compound	space group	method	largest atomic moment [μB]	magnetisation [T]	size of the spin polarisation at Fermi level [%]	lead of parallel spins over the best other order [meV per magnetic atom]
orthorhombic cobalt chromate	Cmmm, no. 65	r2SCAN+U	1.70	0.22	100	95
rhombohedral VTaC<sub>2</sub>	R-3m, no. 166	r²SCAN	0.58	0.00	0.0	-10